- tetragonal CaCu<sub>2</sub>SiTe<sub>4</sub> (I-42m, tetragonal): GGA-PBEsol (remark: doubtful: the cell is unstable against strain in DFT) elastic constant C<sub>11</sub> 66.52 GPa, elastic constant C<sub>12</sub> 53.12 GPa, elastic constant C<sub>13</sub> 42.20 GPa, elastic constant C<sub>33</sub> 44.52 GPa, elastic constant C<sub>44</sub> -46.01 GPa
- CdZrF6 (Fm-3m): DD-RSH-CAM theoretical band gap 12.68 eV
- orthorhombic NbCuNi<sub>6</sub> (Cmmm, orthorhombic), -2% equibiaxial strain in (001): PET-OMAD-S (machine-learned potential) (remark: without LO-TO splitting) highest Γ-point phonon frequency 298 cm^-1
- tetragonal YCuMg<sub>5</sub> (P4/mmm, tetragonal): GGA-PBEsol bulk modulus B 45 GPa